Calculated properties

We ran r2SCAN+rVV10 on one H2O molecule in a-GeS2 (at one cell's bottleneck, centred 2.58 Å from the nearest atom of the undisturbed glass, closest contact H to S 2.44 Å, at the transition state) (remark: a learned potential made the glass; what the saddle joins is unconfirmed; the barrier is only a lower bound for its path; one of the path's saddles is unconfirmed, so the barrier may be too low; a lower path may be missing) and found that its 7th highest harmonic frequency from the guest-only partial Hessian is 160 1/cm and its 8th highest harmonic frequency from the guest-only partial Hessian is 120 1/cm.
We ran r2SCAN+rVV10 on one Xe atom in ordinary-density a-SiO2 constructed with a bond-switching algorithm (at one cell's bottleneck, in a ring of 7 Si and 7 O atoms, centred 2.21 Å from the nearest atom of the undisturbed glass, closest contact Xe to O 2.74 Å, at the transition state) (remark: the glass is a bond-switching model) and found that its harmonic wavenumber ν̃ of the highest-frequency guest mode in a rigid glass matrix is 150 1/cm and its 2nd highest harmonic eigenfrequency of the guest with the glass immobilised is 130 1/cm.